DFT results

compound; space group; system; functional; remark; result
Zn₆S₄SeTe; Cm, #8; neutral S-site vacancy (V_{S}) (site 3 of 4), 36-atom cell; HSE06 hybrid DFT; -; "calculated width of the largest electronic gap close to EF 1.902 eV; calculated energy gap between occupied and unoccupied states 1.902 eV"
orthorhombic gadolinium manganite; -; (100) face, 11.1 Å film; HSE06 hybrid DFT; not the ground state; magnetic moment 2.20 μ_B/atom
Cs₂ZnSnTe₄; I4̄2m, #121; (100) face, 18.0 Å film; HSE06 hybrid DFT; -; VBM depth below vacuum 5.65 eV
RbGdTe₄; P4/nbm, #125; (100) face, 10.1 Å film; PBEsol+SOC; -; VBM depth below vacuum 4.50 eV
MoWPd₄; Pmmn, #59; -; DFT (PBEsol); -; density of states N(E) averaged over approximately EF ± 0.4 eV 0.601 states/eV per atom
TaW₃; Immm, #71; (010) face, 4.5 Å film; r2SCAN meta-GGA; -; calculated E_gap 0.00 eV
Zr3V2Ag; P4/mmm; -; r²SCAN-L; -; density of states N(E) averaged over approximately EF ± 0.4 eV 1.391 states/eV per atom
ScFe₂Al₄; I4/mmm, #139; neutral Sc antisite on the Al site (Sc_{Al}), 28-atom cell; PBEsol+DMFT; -; "largest persistent d-electron local moment in the paramagnet 1.238 Bohr magnetons; max. instantaneous d moment 2.054 Bohr magnetons"
ZrIrP; Pnma; (100) surface, 6.5 Å film; DFT (PBEsol); -; electron work function 4.55 eV
CoCu₃Al; I4mm, #107; (110) face, 3.8 Å film; r2SCAN meta-GGA; -; electron work function 4.56 eV
Rb₂AuBi; Cmcm, #63; -; HSE06 hybrid DFT; -; heat of formation -0.46 eV/atom
Mo₃VS₄Se₄; Imm2, #44; -; r²SCAN+rVV10; -; density of states N(E) averaged over approximately EF ± 0.4 eV 0.292 states/eV per atom